Calculated properties

Formula	Space group	Case	Theory	Remark	Result
hafnium zirconate	Pc, monoclinic	substitutional nitrogen on the oxygen site (N<sub>O</sub>), 2Hf+1Zr-coordinated O site (mean 2.11 Å), net spin polarization 1 μB in the +2 charge state and 0 μB in the +1 charge state, +2 state taken in its metastable configuration	HISS	the host also self-traps holes; such barriers missed their lab check, and real ones can be far lower	height of the crossing point above the initial-state minimum in the configuration coordinate diagram, hole capture at q = +1 0.11 eV; Marcus barrier for hole capture in charge state +1 0.08 eV
shorted MIM capacitor with a wurtzite Al<sub>0.67</sub>Sc<sub>0.33</sub>N(0001) dielectric and Al(111) electrodes	-	8 cation planes thick, ordered alloy with zigzag chains of the rarer cation, fcc Al strained to fit the film, abrupt single-domain model, polarized from bottom to top, with one N vacancy in the layer of cation plane 7 from the bottom, one per 55 Å², neutral cell, planes counted from the interface that the polarization points away from	r2SCAN+rVV10	not checked against measurements; an electrode reconstructed	LDOS at E<sub>F</sub> (cation plane 1) 0.039 per eV per cation; LDOS at E<sub>F</sub> (cation plane 2) 0.0046 per eV per cation; LDOS at E<sub>F</sub> (cation plane 3) 0.00085 per eV per cation; LDOS at E<sub>F</sub> (cation plane 4) 0.00025 per eV per cation; LDOS at E<sub>F</sub> (cation plane 5) 0.00043 per eV per cation; LDOS at E<sub>F</sub> (cation plane 6) 0.0018 per eV per cation
rock-salt magnesium monoxide	-	substitutional rhodium on the magnesium site (Rh<sub>Mg</sub>), M<sub>tot</sub> = 0 μ_B at q = +1, M<sub>tot</sub> = 1 μ_B at q = 0	HSE06	-	transition level ε(+/0) measured from the VBM 3.73 eV; transition level ε(+/0) measured down from the CBM 2.81 eV
surface-hydroxylated m-ZrO<sub>2</sub>(-111) (4.5 OH_br/nm²)	-	C atom (in C16H41HfN4; bonded to 2 H, N and C; one of 8 alike) of reacted Hf(NEt2)4 (turned into C16H41HfN4 (with H from the slab, on O)), surface concentration Γ = 0.56 nm⁻²	r2SCAN+rVV10	other products may be lower	shortest C-H bond distance 1.09 Å; max. C-H bond distance 1.10 Å; d_C-N 1.47 Å; length of the C–C bond 1.53 Å; height z (z = 0 at the top heavy atom of the adsorbate-free surface) 4.7 Å
amorphous In-Zn-O with In:Zn = 5:1	-	O atom (bonded to 3 In; 4.00 Å from the defect) at an O vacancy holding two H (charge +2; as one H on metal and a hydroxyl; the missing O was bonded to 3 In; nearest metals In at 2.0 Å, In at 2.3 Å, In at 2.7 Å, Zn at 2.8 Å and In at 3.5 Å)	HSE06 on r2SCAN geometries	such values missed their lab check; a learned potential made the glass	¹⁷O NMR quadrupolar coupling parameter C_Q 5.66 MHz
MgZnO<sub>2</sub>	Pmc2<sub>1</sub>, orthorhombic	substitutional hafnium on the magnesium site (Hf<sub>Mg</sub>), chemically ordered alloy	r2SCAN	-	Bader charge on Hf for defect charge state q = +2 2.58 e
amorphous In-Ga oxide (In:Ga = 1:5)	-	In atom (neighbours O at 2.09, 2.14, 2.20, 2.26, 2.31 and 2.33 Å; H at 2.17 Å; nearest metal Ga at 2.92 Å; 2.17 Å from the defect) at an O vacancy with one H 3.3 Å away (charge 0; as H on metal; the missing O was bonded to 3 Ga; the metals nearest to the vacant site are Ga at 1.4 Å, Ga at 1.8 Å, Ga at 2.2 Å, Ga at 3.2 Å and Ga at 3.6 Å)	r2SCAN	a learned potential made the glass; this form is never the stable one in HSE06	spin-up minus spin-down s-electron count in the atomic PAW sphere 0.003 electrons; p contribution to the atom's net spin in its projector augmented-wave (PAW) sphere 0.002 electrons; d-projected spin population within the atomic PAW sphere 0.001 electrons
hydroxylated monoclinic HfO2(-111), with 2.3 terminal OH and 2.3 bridging OH per nm²	-	reaction O-H* + FeCp2 → O-Fe(C5H5)* + CpH (first ligand exchange), 1.31 nm² cell	ωB97M-V//r2SCAN+rVV10	r2SCAN+rVV10 missed its lab check on barriers; a spin crossing wasn't calculated; its electronic state is in doubt; the path was followed in a higher electronic state	transition-state energy relative to the adsorbed state 2.04 eV; relative energy of the transition state (zero = separated reactants) 1.15 eV; E<sub>a</sub>,rev (from adsorbed products) 0.49 eV; energetic span of the reaction path, desorption included (largest rise from any state to a later one) 2.04 eV
solution-phase oxidation by ClO⁻ of the Si–Si linkage in SiHF<sub>2</sub>–SiH<sub>3</sub> (a cluster mimicking silicon, with water as solvent)	-	multistep oxidation in 1 M etchant with 3 extra explicit solvent waters	DLPNO-CCSD(T)/CBS//B3LYP-D4 plus ωB97M-V/SMD solvation	this method missed its lab check; the change with temperature is unreliable; another path, with a much lower barrier, may be taken instead; a deeper minimum may come first, from which it would be higher; rough, as its top isn't a saddle; only the oxidant's O transfer was searched, and its Cl transfer may be much faster	per-bond log10 TST rate (rate in s⁻¹) for 1 M etchant at T = 80 °C 5.2
dried amorphous SiO2, with strained, exposed Si and 1.4 free OH per nm²	-	reaction O-H* + Si2Cl6 → O-Si(SiCl3)Cl2* + HCl (first ligand exchange; SiCl3 = trichlorosilyl), in-plane supercell area of 1.45 nm²	r2SCAN+rVV10	one patch of a glass that a learned potential made	position of the slab's highest filled level on the vacuum scale prior to the reaction step -8.00 eV; lowest unoccupied energy level of the starting slab with respect to vacuum -2.22 eV; ε<sub>HOMO</sub> of the product slab relative to the vacuum level after removal of any volatile product -7.85 eV; vacuum-aligned lowest empty level of the slab after reaction and purge of any gaseous product -2.10 eV
antipolar orthorhombic (Pbca) Hf0.5Zr0.5O2 with Ba on 3.12% of the cation sites and compensating vacancies on 1.56% of the O sites	-	clamped to the polar phase's (111) plane at +1% biaxial strain, in its own lowest orientation, one quasi-random Zr16Hf15BaO63 cell	PBEsol	not checked against measurements	film energy relative to the polar orthorhombic phase (Pca2_1) film -8.5 meV per formula unit
monoclinic gallia	-	substitutional indium on the gallium site next to substitutional iron on the gallium site (In<sub>Ga</sub>–Fe<sub>Ga</sub>), charge +1, spin 2, on the Ga site with 6 O at a mean 2.00 Å and the Ga site with 6 O at a mean 2.00 Å, about C1 symmetry, nucleus: In with 6 O at 2.06 to 2.21 Å, part of the defect, 3.12 Å from the atom with the most spin	DD-PBE0 on HSE06 geometries	the ground state is unsure; the isotropic part lacks core polarization	A<sub>iso</sub>(¹¹⁵In) 18.4 MHz; b(¹¹⁵In) (A∥ = a + 2b) 1.13 MHz